Simulation summary

TaFeB (space group P6̄2m), (101̄0) surface plane, film 5.1 angstroms in thickness by HSE06 => density of states within about 0.2 eV of the Fermi energy 0.143 states/eV per atom, spin polarization around the Fermi energy -0.20 %, maximum site-projected spin moment 2.917 Bohr magnetons
K4W2OCl10 (space group I4/mmm), neutral K vacancy (10-fold site), 34-atom cell by r2SCAN => mean outward NN displacement Δr around the defect -0.010 Å, largest displacement of a host atom 0.134 Å
Mn₄GaC₂As (space group P6̄m2) by PBEsol => density of states within about 0.2 eV of the Fermi energy 0.596 states/eV per atom, spin polarization around the Fermi energy -22.89 %, modulus of rigidity (Hill average) 98.12 GPa, Hill Young's modulus EH 252.7 GPa, C11 313.4 GPa, C12 124.2 GPa
Sr₂IrNi (space group R3m), Rh dopant on an Ir site, sublattice concentration 1/7 by vdW-DF-C09 => density of states within about 0.4 eV of the Fermi energy 1.169 states/eV per atom
zinc-blende cadmium selenide (space group F4̄3m), (110) surface plane, film 10.8 angstroms in thickness by Stillinger-Weber (force field) => E_surf 0.78 J m⁻²
Cs₂CdGeTe₄ (space group I4̄2m), (100) surface plane, film 13.5 angstroms in thickness by HSE06 => average nearest-neighbor distance ⟨dNN⟩ 2.924 Å, slab thickness between the outermost nuclei 12.04 Å, min. internuclear distance 2.597 Å
zirconium fluoride (space group P2₁/c), (001) surface plane, film 3.8 angstroms in thickness by HSE06 => calculated minimum direct band gap 7.092 eV
ScBi3O6 (space group P21/c), (010) surface, 9.2 Å film by HSE06 => ionization potential 6.00 eV